Crystal	Space group	Theory	Result
ZrHfC2	R-3m	r2SCAN	ΔHf -1.04 eV/atom
Rh3Ca2Sb	R-3m	r2SCAN	net magnetization 0.00 μB per atom